Computed values

* Si, Pt(Si)–F(i) center, net charge -1 e: r²SCAN (remark: such values missed their lab check; one k-point can split like atoms by about 0.3 eV; the frozen core may make Si's shifts 10 to 20% too large) initial-state Si 2p core-level binding energy shift relative to the pristine crystal for an atom 0.4 Å from the defect center -0.43 eV, initial-state Si 2p core-level binding energy shift relative to the pristine crystal for an atom 2.0 Å from the defect center -0.93 eV, Si 2p core-electron binding energy shift ΔCEBE referenced to defect-free bulk (initial-state model, mean of 2 atoms at a distance of 2.5 Å from the defect centre) -0.36 eV, initial-state Si 2p core-level binding energy shift relative to the pristine crystal for an atom 3.5 Å from the defect center 0.54 eV, initial-state Si 2p core-level binding energy shift relative to the pristine crystal for an atom 3.6 Å from the defect center -0.51 eV, initial-state Si 2p BE shift vs. pristine bulk (one atom at 3.7 Å from the defect center, lower-valued of 2 distinct environments there) -0.59 eV